PBEsol run on Na3HClF in C2/m (remark: doubtful: the cell and its end members may not have kept one structure) finished: mixing energy relative to Na3HF2 and Na3HCl2 in the P-3m1 structure = 50.05 meV/atom